DFT results

| compound | space group | system | theory | result |
|---|---|---|---|---|
| Hf2ZrN2 | R3m | C substituting for N (next to 3 Hf and 3 Zr), 1 in 14 | r²SCAN | DOS near E$_{F}$ (about ±0.4 eV) 0.361 states/eV per atom |
| Al$_{2}$B$_{2}$PSbAs$_{2}$ | P1 | - | r²SCAN | formation energy per atom -0.01 eV/atom |
| Ba$_{3}$MgGe$_{2}$ | Ibam | - | r2SCAN+D3(BJ) | cell volume per atom 34.4 A^3/atom |
| BiAsS$_{3}$(0 1 0) | Pnma | film thickness 7.5 Å | PBEsol | ionization potential 5.30 eV |
| ordered PbS$_{0.75}$Se$_{0.25}$(1 0 0) | Pmmn | film thickness 8.4 Å | HSE06 | computed band gap 1.84 eV |
| SrZrGeO$_{5}$ | C2/c | neutral vacant Sr site (Vac$_{Sr}$), supercell of 32 atoms | r²SCAN | total magnetization of the cell 2 μ_B; largest on-site spin moment 0.539 μ_B |
| IrCo$_{2}$Ni$_{2}$Al$_{5}$ | P4mm | - | MS-B86bl | net spin moment 0.14 μ_B/atom |
| Ti$_{2}$VAu | P4$_{2}$/mmc | neutral vacant Ti site (Va$_{Ti}$), supercell of 32 atoms | r²SCAN | average nearest-neighbor outward relaxation at the defect site -0.028 Å; maximum displacement of a host atom from its unrelaxed position 0.259 Å |
| Sr$_{3}$In$_{4}$Ge$_{2}$(1 1 0) | C2/m | film thickness 4.3 Å | HSE06 | E$_{vac}$ − E$_{F}$ 2.98 eV |
| HfFe$_{6}$Ga$_{6}$ | Immm | neutral vacant Ga site (Vac$_{Ga}$) (site 1 of 3), supercell of 26 atoms | PBEsol | DOS near E$_{F}$ (about ±0.4 eV) 0.592 states/eV per atom; spin polarisation in the vicinity of the Fermi level -25.95 %; total magnetization of the cell 20.45 μ_B; largest on-site spin moment 1.894 μ_B |
| La$_{2}$YPt$_{4}$Ga$_{3}$ | C222 | Al replacing Ga (Al$_{Ga}$) (8-fold site), 1-in-9 replacement | r²SCAN | DOS near E$_{F}$ (about ±0.4 eV) 0.624 states/eV per atom |
| InSn$_{3}$(11$\bar{2}$0) | P$\bar{6}$m2 | film thickness 4.9 Å | PBEsol | DOS near E$_{F}$ (about ±0.2 eV) 0.513 states/eV per atom |